DFT results

CaLa2Te3 (Immm, No. 71) by r2SCAN+rVV10 → Bader partial charge averaged over Ca sites 1.43 e, Bader partial charge averaged over La sites 1.52 e, Bader partial charge averaged over Te sites -1.49 e
BaLa2Ti3O10 (P21/m, No. 11) by r2SCAN → Bader partial charge averaged over Ba sites 1.64 e, Bader partial charge averaged over La sites 2.17 e, Bader partial charge averaged over Ti sites 2.31 e, Bader partial charge averaged over O sites -1.29 e
Na3Gd(PO4)2 (P-1, No. 2) by r2SCAN → Bader partial charge averaged over Na sites 0.90 e, Bader partial charge averaged over Gd sites 2.27 e, Bader partial charge averaged over P sites 3.86 e, Bader partial charge averaged over O sites -1.59 e
LiHfNiAl (F-43m, No. 216) by r2SCAN → Bader partial charge averaged over Li sites 0.81 e, Bader partial charge averaged over Hf sites 1.26 e, Bader partial charge averaged over Ni sites -2.56 e, Bader partial charge averaged over Al sites 0.49 e
HgO2 (C2/m, No. 12) by r2SCAN+rVV10 → Bader partial charge averaged over Hg sites 1.04 e, Bader partial charge averaged over O sites -0.52 e
CsAuTiSe3 (C2/m) by r2SCAN+rVV10 → Bader partial charge averaged over Cs sites 0.83 e, Bader partial charge averaged over Au sites -0.18 e, Bader partial charge averaged over Ti sites 1.68 e, Bader partial charge averaged over Se sites -0.77 e
Sn5Te6 (C2/m, No. 12) by r2SCAN+rVV10 → Bader partial charge averaged over Sn sites 0.71 e, Bader partial charge averaged over Te sites -0.59 e
Nb3Co4B7 (Cmcm, No. 63) by r2SCAN → Bader partial charge averaged over Nb sites 1.54 e, Bader partial charge averaged over Co sites -0.07 e, Bader partial charge averaged over B sites -0.62 e
La2PtP (R-3m, No. 166) by r2SCAN+rVV10 → Bader partial charge averaged over La sites 1.61 e, Bader partial charge averaged over Pt sites -1.52 e, Bader partial charge averaged over P sites -1.70 e
Mg7Bi (P-6m2, No. 187) by r2SCAN → Bader partial charge averaged over Bi sites -2.60 e
BaCeCuS3 (Cmcm) by r2SCAN+rVV10 → Bader partial charge averaged over Ba sites 1.49 e, Bader partial charge averaged over Ce sites 1.83 e, Bader partial charge averaged over Cu sites 0.40 e, Bader partial charge averaged over S sites -1.24 e
Mn5Pd4Au (P4/mmm, No. 123) by r2SCAN → Bader partial charge averaged over Mn sites 0.80 e, Bader partial charge averaged over Pd sites -0.79 e, Bader partial charge averaged over Au sites -0.82 e